Sc6Al3GaN10 in Amm2 was studied in DFT-r2SCAN, where its density ρ equals 4.474 g/cm³, its ⟨d_NN⟩ equals 2.113 Å, its lattice constant a equals 4.377 Å, its b lattice parameter equals 4.377 Å, its lattice constant c equals 21.72 Å and its mean Ga–neighbor distance (6 nearest neighbors) equals 2.194 Å.